Q: What does PBE-D3 give for ATO-type SiGeO4 containing 12 bridging CF2 groups?
A: The bulk modulus under hydrostatic strain is 37.6 GPa, the static permittivity is 4.52 and the ρ_calc is 2.79 g/cm3.